With r2SCAN, we obtain for orthorhombic Ca2Zn4Al3Sn (space group C222) a mean interatomic distance between tin and its 8 nearest neighbouring atoms of 2.829 angstrom.